Task: estimate the r²SCAN result for Hf6Co8Be15 (space group Fm-3m).
Answer: largest atomic magnetic moment 0.62 μ_B, magnetization 0.15 T, spin polarization ratio at the Fermi energy (absolute value) 23 % and energy gain of the FM state over the most stable alternative spin configuration 4 meV per magnetic atom